Simulation summary

Calculations on a Si dangling bond (backed by two Si and one O) (charge 0; spin moment 1 μB; 0.5 Å into the Si from the Si/SiO2 interface at the channel's lower face; nearest its centre are Si at 0.0 Å, O at 1.6 Å and Si at 2.3 Å) in a stack of HfO$_{2}$/SiO$_{2}$ on a (001)-oriented silicon substrate with PBEsol on HSE06 geometries (remark: atoms' shifts narrowly missed their lab check; one small model of the interface) yield an initial-state shift in the 2p binding energy of one silicon atom caused by the defect centered 0.0 Å away of 0.11 eV, an initial-state shift in the 1s binding energy of one oxygen atom caused by the defect centered 1.6 Å away of 0.10 eV, a mean initial-state Si 2p core-level shift (CLS) in binding energy due to the defect for 2 atoms at 2.3 Å from its centre of 0.06 eV, an initial-state shift in the 2p binding energy of one silicon atom caused by the defect centered 3.2 Å away of 0.03 eV, an initial-state shift in the 2p binding energy of one silicon atom caused by the defect centered 3.6 Å away of 0.02 eV and an initial-state shift in the 2p binding energy of one silicon atom caused by the defect centered 3.7 Å away of 0.00 eV.

Calculations on $\mathrm{Ag_{Ni}}$ in NiAl (Pm-3m, #221) with r²SCAN yield a q$_{Bader}$(Ag) of -1.66 e, a magnetic moment on the Ag atom of 0.0 μB, a defect relaxation volume of 8.3 Å³, a shortest Ag-Al interatomic distance of 2.58 Å and a shortest Ag-Ni interatomic distance of 2.87 Å.

With HSE06, we obtain for Y on Ti's site in anatase TiO2 (I41/amd) (charge +1, spin 1, about D2d symmetry) (remark: a lower, rearranged state exists) a sum of O atomic spin populations of 2.10 electrons, a sum of Ti atomic spin populations of -0.09 electrons and a sum of Y atomic spin populations of 0.00 electrons.

With RPBE, we obtain for the jump of one solute Sn atom into a neighboring Mo vacancy in Mo (Im-3m) (2.73 Å jump with fractional vector 0.5, 0.5, 0.5) (remark: not checked against measurements) an activation barrier for the jump of 0.45 eV.

Calculations on gaseous Os(OH)2 (name: dihydroxoosmium) with ωB97X-D3(BJ) (remark: a ground state's spin is unsure) yield a Hirshfeld charge on Os of 0.21 e, a partial charge per OH ligand by Hirshfeld partitioning of -0.10 e, a Hirshfeld spin density on Os of 1.83 and a ρ$_{spin}$ per OH ligand (Hirshfeld) of 0.08.

Calculations on an O atom (of a hydroxyl; neighbours Zn at 2.07 Å (which has 4 O), In at 2.19 Å (6 O), In at 2.29 Å (6 O); H at 0.987 Å; 0.99 Å from the defect) at interstitial H (charge -1; as a hydroxyl; nearest metals Zn at 2.4 Å, Zn at 2.4 Å, In at 2.7 Å, In at 2.7 Å and Ga at 2.7 Å) in amorphous In-Ga-Zn-O (In:Ga:Zn = 5:1:3) with LAK ΔSCF on r²SCAN geometries (remark: a learned potential made the glass; it may ionize in a larger cell; metals trap two of the electrons, and in HSE06 such forms are almost never as stable as charge +1; without the cell's charged background, about 0.2 eV higher per unit of positive charge) yield a core-electron binding energy shift ΔCEBE of O 1s from the O mean in the defect-free film of 2.04 eV.

With B2GP-PLYP-D3(BJ)//ωB97X-D3(BJ), we obtain for the gas-phase dissociation GeCl(OH) → GeCl + OH (remark: not checked against measurements) a bond dissociation energy D_0 of 4.45 eV.

With r²SCAN, we obtain for tantalum diffusion along the Σ5 (310)[001] symmetric tilt grain boundary in fcc copper (remark: this method missed its lab check) an activation energy for diffusion along [001] (including any defect formation energy) of 1.85 eV, an activation energy for diffusion along [1-30] (including any defect formation energy) of 2.15 eV, an activation energy in the easiest direction minus the bulk value of -0.03 eV and a lowest grain-boundary diffusion activation energy relative to bulk, including the segregation energy of -1.13 eV.

With RPBE on rescaled PBEsol geometries, we obtain for a Pt(5 5 7) slab (Fm-3m, #225) (non-reconstructed, misoriented from the (111) plane) (remark: not checked against measurements) an electron work function of 5.47 eV. Measurements on Pt (Fm-3m) find a work function of 5.7 eV.

With HISS, we obtain for $\mathrm{Sb_{N}}$ in beta-Si$_{3}$N$_{4}$ (N site, CN = 3 (Si), d$_{avg}$ = 1.74 Å, M = 1 μB (q = -3), 0 μB (q = -4)) (remark: it has rearranged away from the named sites; one charge is never the lowest (negative U); an unsure charge correction; such values missed their lab check) a PL band width W(0 K) for hole capture by the -4 state of 0.48 eV.

With GGA-PBEsol, we obtain for Y–Ge co-doped polar o-phase Hf$_{0.5}$Zr$_{0.5}$O$_{2}$ (Pca2_1) with Y on 12.5% and Ge on 6.25% of cation sites, compensated by vacancies on 3.12% of O sites (stress-free, one Hf$_{13}$Zr$_{13}$Y$_{4}$Ge$_{2}$O$_{62}$ SQS, monodomain, 1 = long axis, 3 = polarization direction with fluorite as the nonpolar reference) (remark: not checked against measurements; functionals disagree widely) a piezoelectric strain constant d$_{33}$ of -3.3 pm/V and an effective piezoelectric coefficient d33,f of a clamped film along c of -3.93 pm/V.

With r²SCAN, we obtain for ZrO$_{2}$ (P4$_{2}$/nmc, #137) (tetragonal structure, in tension along [001], other stresses relaxed) (remark: past the first instability in r2SCAN) a true stress at 5% elongation of 10.9 GPa, a true stress at 7.5% elongation of 14.0 GPa, a true stress at 10% elongation of 16.1 GPa, a true stress at 12.5% elongation of 17.6 GPa, a true stress at 15% elongation of 17.9 GPa and a true stress at 17.5% elongation of 18.1 GPa.

Calculations on a C atom (bonded to 2 H, C and Al, and to Ru of the surface; one of 2 alike) of intact adsorbed AlEt3 on bare Ru(0001) (coverage 0.99 per nm²) with r²SCAN+rVV10 (remark: partly dissociated, with a bond stretched by over 18%) yield a d$_{min}$(C–H) of 1.10 Å, a distance from C to its farthest bonded H neighbor of 1.11 Å, a bond length d(C-C) of 1.52 Å, a C–Al bond length of 2.34 Å, a length of the C-Ru bond to the substrate of 2.24 Å and a perpendicular height above the outermost heavy atom of the adsorbate-free substrate of 2.3 Å.

With HSE06, we obtain for $\mathrm{Va_{O}}$ in monoclinic HfO$_{2}$ (P2$_{1}$/c, #14) (O site, CN = 3 (Hf), d$_{avg}$ = 2.08 Å, M = 0 μB (q = +2), 1 μB (q = +1)) (remark: the host also self-traps holes; such energies were too low in their lab check) a photon energy of vertical emission on hole capture at charge +1, if radiative of 2.38 eV and an E$_{opt}$ (vertical), hole photoionization to the valence band from charge +2 of 4.91 eV.

With r²SCAN+rVV10, we obtain for Mn_6/NH-TiN(111) (full NH layer on the next N sites) (remark: an idealized termination; this method missed its lab check; reactions weren't searched for, so a lower one may exist) an energy of the configuration with broken surface bonds relative to the lowest-energy intact one of -2.17 eV.

With PBEsol on rescaled RPBE geometries, we obtain for $\mathrm{O_{i}}$ in Ni (Fm-3m, #225) (FM order, most stable configuration, 6 Ni around O, O from H$_{2}$O decomposition with H$_{2}$ evolution) (remark: the same calculation in RPBE missed its lab check on heats of solution) a solution energy E$_{sol}$ excluding zero-point energy of 3.11 eV and an energy of solution E$_{sol}$ corrected for zero-point vibrations using RPBE frequencies of 2.89 eV.